Calculated properties

With PBEsol, we obtain for Si diffusion along the Rh(111)/N-terminated WC-type TaN(0001) coincidence interface (16:13 surface unit cells, twist angle 13.9°, in-plane strain in TaN of 1.5% and 1.5%) (remark: the same calculation in r2SCAN missed its lab check; an idealized interface) a ΔE$_{seg}$ (reference: most stable solute site in bulk Rh, negative = segregation favored) of -0.39 eV.

With r2SCAN, we obtain for Zn diffusion along the coincidence interface of Rh(111) with Al-terminated α-Al2O3(0001) (matched at 3:1 surface cells, rotated by 30°, Al2O3 strained by -2.2% and -2.2%) (remark: this method missed its lab check; an idealized interface; the cell's two interfaces act on each other across the thin layer) a ΔE$_{seg}$ (reference: most stable solute site in bulk Rh, negative = segregation favored) of -0.29 eV.

With RPBE, we obtain for magnesium grain-boundary diffusion along the CSL Σ5 (310)[001] symmetric tilt boundary in face-centred cubic rhodium (remark: the same calculation in r2SCAN missed its lab check) a ΔE$_{seg}$ (reference: most stable solute site in bulk Rh, negative = segregation favored) of -0.50 eV.

With r2SCAN, we obtain for B migration along the coincidence-lattice interface of Rh(111) with Si-terminated 3C-SiC(111) (4:3 surface unit cells, twist angle 30°, in-plane strain in SiC of 0.7% and 0.7%) (remark: this method missed its lab check; an idealized interface) a ΔE$_{seg}$ (reference: most stable solute site in bulk Rh, negative = segregation favored) of -0.30 eV.